(001)-oriented RbAgS3 surface [C2/c], film 14.0 angstroms in thickness
functional: LDA
ionization energy: 4.53 eV

Zr2InSn [P4/mmm], Sn(In)^{0}, vs. pure elements, 32 atoms/cell
functional: LDA
remark: doubtful: it includes the strain energy of another functional's geometry
formation energy: -0.12 eV

(100)-oriented Ga3PAs2 surface [C2], film 11.8 angstroms in thickness
functional: PBEsol
surface energy: 0.77 J/m2

Ti2NbRh3 [P4/mmm]
functional: PBEsol
elastic constant C33: 284.9 GPa
elastic constant C44: 78.68 GPa
Poisson's ratio (Hill average): 0.370
longitudinal speed of sound in a polycrystal: 5.708 km/s
transverse speed of sound in a polycrystal: 2.594 km/s
elastic Debye temperature: 355.2 K

(11-20)-oriented Mg4Pd2GaAl surface [P-6m2], film 10.9 angstroms in thickness
functional: r²SCAN
work function: 4.25 eV

(11-20)-oriented PdCoO2 delafossite surface, film 4.2 angstroms in thickness
functional: LDA
density of states within about 0.2 eV of the Fermi level: 0.910 states/eV per atom
spin polarisation near the Fermi level: -43.10 %
largest spin moment on one atom: 1.475 μB

Ba2Mg4Sn3Sb [P-4m2], Sn(i)^{0}, simulation box of 40 atoms
functional: vdW-DF3-opt1
remark: doubtful
density of states within about 0.4 eV of the Fermi level: 0.238 states/eV per atom

RbNiBr3 [P63/mmc], (10-10) surface, 18.8 Å film
functional: HISS
remark: not the ground state
electron affinity: 2.59 eV